DFT results

We ran HISS on an O vacancy with 2 of its neighboring O swapped for 2 N, near the a-Al2O3/a-InGa3Zn2O8 interface (depth in a-Al2O3 = 0.7 Å, relative to interface 1) (remark: one site in one model; the defect moves or rebonds away from this site; includes a wider rearrangement of the stack; an unsure charge correction; the same calculation in HSE06 missed its lab check) and found that its +6/+4 trap level above the valence band edge of amorphous InGa3Zn2O8 is 1.01 eV.
When near-interfacial V_O defect with one N atom added, a-HfO2 on a-InGa3Zn2O8 (depth in a-InGa3Zn2O8 = 1.4 Å, relative to interface 1) is calculated with r2SCAN (remark: one site in one model; the glass itself may hold the carrier; the passivant doesn't stay bonded at the defect; includes a wider rearrangement of the stack; its depth differs with its charge; the same calculation in HSE06 missed its lab check), the +5/+4 trap level above the valence band edge of amorphous InGa3Zn2O8 is 1.37 eV and the +4/+1 trap level above the valence band edge of amorphous InGa3Zn2O8 is 1.65 eV.